DFT results

delta-SnAu (P6₃/mmc), (112̄4) slab by RPBE → surface energy γ 0.45 J/m²
Sc8C3N (R-3m), (01-15) surface by r²SCAN+rVV10 → surface energy γ 1.58 J/m²
In₄Sb₂Se₉ (P2₁/m), (100) slab by r²SCAN+rVV10 → surface energy γ 0.37 J/m²
YIn24Al7N32 (P1), (1-10) surface by r²SCAN → surface energy γ 1.55 J/m²
Sn₁₅TiH₆₄ (P1), (011) slab by r²SCAN+rVV10 → surface energy γ 0.08 J/m²
Bi₃O₃S (R3̄), (112̄3) slab by r²SCAN (remark: perhaps lowered by a distortion) → surface energy γ 0.26 J/m²
TiTa2C (Cmmm), (130) surface by r²SCAN+rVV10 → surface energy γ 2.71 J/m²
Na3AlP2 (Ibam), (010) surface by r²SCAN+rVV10 → surface energy γ 0.44 J/m²